Simulation summary

According to optB86b-vdW, the (101̄1) facet of rhombohedral SrMg₂Cu₂Sn₂ (R3̄m, rhombohedral) (11.5 Å thick film) has a density of states N(E) averaged over approximately E_F ± 0.2 eV of 0.345 states/eV per atom.

At the MACE-MPA-0 (machine-learned potential) level, Sc-site Mg in hexagonal scandium arsenide (P6₃/mmc, hexagonal) (site fraction 1/16) shows a substitution energy E_sub of 1.99 eV.

At the PBEsol level, B3 beryllium telluride shows an average volume per atom of 22.0 A^3/atom.

At the HSE06 level, orthorhombic TiSi₄C₅ (Imm2, orthorhombic) shows a calculated widest gap in the density of states around E_F of 2.063 eV and a calculated E_gap (HOMO-LUMO) of 2.063 eV.

According to BEEF-vdW, tetragonal V₅GaAl₂ (I4/mmm, tetragonal) (remark: doubtful: it includes the strain energy of another functional's geometry) has a formation energy of -0.18 eV/atom.

According to HSEsol, the (110) facet of tetragonal Rh₄NiIn₅ (P4/mmm, tetragonal) (4.4 Å thick film) has a calculated band gap of 0.00 eV.

According to PET-MAD-S 1.6 (machine-learned potential), Zr8In4Al3Ga (I4/mmm) has a G_H of 49.86 GPa, a VRH Young's modulus of 126.9 GPa, a highest Gamma-point phonon wavenumber of the calculated cell of 315.4 cm-1, a ΔH_mix relative to Zr₂InAl (P4/mmm) and Zr₂InGa (P4/mmm) of -0.990 meV atom⁻¹, a VRH Poisson's ratio of 0.273 and a v_L (polycrystal) of 4.850 km/s.

At the PBEsol level, the (101) facet of tetragonal Ti₅AlPb₂ (I4/mcm, tetragonal) (4.6 Å thick film) shows a surface energy γ of 1.57 J m⁻².